First-principles data

| Formula | Symmetry | Case | Method | Result | observed |
|---|---|---|---|---|---|
| Ba2Pt5Si | I4mm | Pb substituting for Si, 1 in 4 | r²SCAN | unit-cell parameter a 5.959 Å; lattice parameter c 10.62 Å; average distance from the dopant site to its 5 nearest neighbors 2.783 Å; change in average atomic volume 3.491 % | - |
| WVO4 | P-421m | - | r²SCAN | unit-cell parameter a 4.712 Å; lattice parameter c 5.591 Å | - |
| orthorhombic Ti3GaC | No. 65 | - | r²SCAN | unit-cell parameter a 5.797 Å; unit-cell parameter b 12.08 Å; lattice parameter c 4.099 Å | - |
| VPd8 | I4/mmm | Au substituting for Pd (next to 10 Pd and 2 V), 1 in 24 | r²SCAN | unit-cell parameter a 8.257 Å; lattice parameter c 3.882 Å; average distance from the dopant site to its 12 nearest neighbors 2.767 Å; change in average atomic volume 0.722 % | - |
| tetragonal Sr2PdIn2Sn4 | No. 139 | - | r²SCAN | unit-cell parameter a 7.076 Å; lattice parameter c 9.820 Å | - |
| NiV2Se4 | - | slab model of the (010) surface, approximately 8 Å thick | PBEsol | unit-cell parameter a 6.068 Å; unit-cell parameter b 11.36 Å; average nearest-neighbor distance 2.354 Å; distance between the outermost atomic planes 7.283 Å | - |
| TaS2 | R-3m | Pt substituting for Ta, 25% Pt | r²SCAN+rVV10 | unit-cell parameter a 3.410 Å; lattice parameter c 35.41 Å; average distance from the dopant site to its 6 nearest neighbors 2.364 Å; change in average atomic volume 0.691 % | - |
| tetragonal Fe4CoPdNi2 | No. 107 | - | PBEsol | unit-cell parameter a 3.595 Å; lattice parameter c 14.13 Å; theoretical density 9.203 g cm⁻³; average nearest-neighbor distance 2.480 Å; smallest interatomic separation 2.459 Å | - |
| monoclinic Ge9Si | No. 8 | - | r²SCAN | unit-cell parameter a 13.24 Å; unit-cell parameter b 3.994 Å; lattice parameter c 9.781 Å | - |
| trigonal Cd3HgSe3Te | No. 156 | Sb_Cd center (site 1 of 3), 8.33% Sb doping | r²SCAN | unit-cell parameter a 4.443 Å; lattice parameter c 14.47 Å; average distance from the dopant site to its 4 nearest neighbors 2.902 Å; change in average atomic volume 1.398 % | - |
| FeSi-type CoSi | - | Be_Si center, 25% Be doping | r²SCAN | unit-cell parameter a 4.348 Å; average distance from the dopant site to its 13 nearest neighbors 2.486 Å; change in average atomic volume -2.391 % | - |
| hexagonal Zr5GeSb3 | No. 193 | - | r²SCAN | unit-cell parameter a 8.669 Å; lattice parameter c 5.863 Å | - |
| Bi2Te3 | Cm | - | r²SCAN+D3(BJ) | unit-cell parameter a 7.568 Å; unit-cell parameter b 4.374 Å; lattice parameter c 10.98 Å; theoretical density 7.516 g cm⁻³; average nearest-neighbor distance 3.094 Å; mean interatomic distance between tellurium and its 3 nearest neighbouring atoms 3.125 Å | Bi2Te3 (tetradymite, R-3m): density 7.73 g/cm³ |
| YFe4As2 | P42/mnm | P substituting for As, 1 in 8 | r²SCAN | unit-cell parameter a 7.538 Å; lattice parameter c 3.708 Å; average distance from the dopant site to its 6 nearest neighbors 2.356 Å; change in average atomic volume -1.003 % | - |
| Mo2CoNi | P4/mmm | - | r²SCAN | unit-cell parameter a 3.733 Å; lattice parameter c 3.715 Å | - |
| Co7Cu3 | P3m1 | Li substituting for Cu (site 1 of 3), 16.7% Li | r²SCAN | unit-cell parameter a 2.477 Å; lattice parameter c 20.64 Å; average distance from the dopant site to its 12 nearest neighbors 2.554 Å; change in average atomic volume 0.594 % | - |
| SrNbIr2Al | I-4m2 | W substituting for Nb, 1 in 5 | r²SCAN | unit-cell parameter a 4.268 Å; lattice parameter c 10.97 Å; average distance from the dopant site to its 4 nearest neighbors 2.529 Å; change in average atomic volume -0.507 % | - |
| In2TeS | - | P_S center in a sheet, site fraction 1/9 | r²SCAN | unit-cell parameter a 4.140 Å; distance between the outermost atomic planes 5.353 Å; average distance from the dopant site to its 3 nearest neighbors 2.573 Å; ΔA_atom/A_atom 0.690 % | - |
| orthorhombic Cd3ZnO4 | No. 65 | - | PBEsol | unit-cell parameter a 6.525 Å; unit-cell parameter b 9.182 Å; lattice parameter c 3.280 Å; theoretical density 7.887 g cm⁻³; average nearest-neighbor distance 2.216 Å; mean interatomic distance between cadmium and its 6 nearest neighbouring atoms 2.342 Å | - |
| triclinic Pd5S2 | No. 2 | Cu_Pd center (10-fold site), site fraction 1/20 | r²SCAN | unit-cell parameter a 5.451 Å; unit-cell parameter b 5.835 Å; lattice parameter c 7.362 Å; average distance from the dopant site to its 2 nearest neighbors 2.330 Å; change in average atomic volume -0.695 % | - |
| orthorhombic CsGaBr4 | No. 62 | - | HSE06 | unit-cell parameter a 12.55 Å; unit-cell parameter b 7.655 Å; lattice parameter c 10.30 Å; theoretical density 3.506 g cm⁻³; average nearest-neighbor distance 2.594 Å; smallest interatomic separation 2.325 Å | - |
| tetragonal Ta2Ru3 | No. 139 | - | r²SCAN | unit-cell parameter a 3.168 Å; lattice parameter c 15.61 Å; theoretical density 14.09 g cm⁻³; average nearest-neighbor distance 2.629 Å; smallest interatomic separation 2.590 Å | - |
| rhombohedral CaZrNi2Sb2 | No. 160 | - | r²SCAN | unit-cell parameter a 4.379 Å; lattice parameter c 22.06 Å; theoretical density 6.694 g cm⁻³; average nearest-neighbor distance 2.602 Å; smallest interatomic separation 2.461 Å | - |
| tetragonal AgCu2Cl4 | No. 111 | Cd_Cu center, site fraction 1/8 | PBEsol | unit-cell parameter a 5.250 Å; lattice parameter c 5.902 Å; average distance from the dopant site to its 4 nearest neighbors 2.475 Å; change in average atomic volume 2.780 % | - |